Simulation summary

r²SCAN+rVV10 run on C₁₂H₁₇BrO₂ in P-1, #2 finished: energy separation ΔE to the next valence band = 0.11 eV
DFT (r2SCAN) run on Al₅P₃Se₃ in Pmm2, #25 finished: energy separation ΔE to the next valence band = 0.96 eV